Calculated properties

Crystal & Functional & Remark & Result \\
\hline
cubic Mo3Ga(110)/orthorhombic BaTiO3(010) & r2SCAN+rVV10 & this method failed a lab check: work of separation & ideal work of separation 2.00 J/m2 \\
Im-3m Na(110) on P63/mmc Pt2B(0001), fit 4 & r2SCAN+rVV10 & - & ideal work of separation 1.91 J/m2; minimum atom–atom distance between film and substrate 2.76 Å; work function difference (Na minus Pt2B) -2.46 eV \\
tetragonal Ta3B2(100)/β-SiB3(010), lattice match 2 & r2SCAN+rVV10 & this method failed a lab check: work of separation & ideal work of separation 4.53 J/m2 \\
I4/mcm W5Si3(110) on Pmn21 Ag3AsS4(010) & r2SCAN+rVV10 & this method failed a lab check: work of separation & ideal work of separation 2.81 J/m2 \\
cubic KMgF3(100)/tetragonal InGaAs2(100) [zincblende (110)] & r2SCAN+rVV10 & - & ideal work of separation 0.376 J/m2; minimum atom–atom distance between film and substrate 2.42 Å; interfacial dipole -0.265 eV \\
anti-bixbyite Mg3P2(100)/tetragonal Cu2CdGeSe4(001) & r2SCAN+rVV10 & - & ideal work of separation 0.659 J/m2; minimum atom–atom distance between film and substrate 2.23 Å; interfacial dipole -1.10 eV \\
orthorhombic Ag3Sn(100)/rhombohedral CaSnF6(01-12) & r2SCAN+rVV10 & this method failed a lab check: work of separation & ideal work of separation 0.353 J/m2 \\
WC-type ZrTe(10-11)/AlB2-type YSi2(11-20) & r2SCAN+rVV10 & - & ideal work of separation 1.83 J/m2; minimum atom–atom distance between film and substrate 2.63 Å; work function difference (ZrTe minus YSi2) -0.542 eV \\